Within PBEsol, hcp Co (5 GPa) is found to have a unit-cell edge length a of 2.442 Å, a lattice constant c of 3.942 Å, a crystallographic density D_x of 9.617 g cm⁻³, an avg. NN distance r_NN of 2.423 Å, a minimum distance from Co to its nearest neighbors of 2.423 Å and a d_max from Co to its first coordination shell of 2.442 Å. Measurements on Co (P63/mmc) at ambient pressure find a density of 8.71 g/cm³ (288 to 293 K). Measurements on Co (hcp, P63/mmc) at ambient pressure find a = 2.507, c = 4.07 Å (298 K, average of several determinations).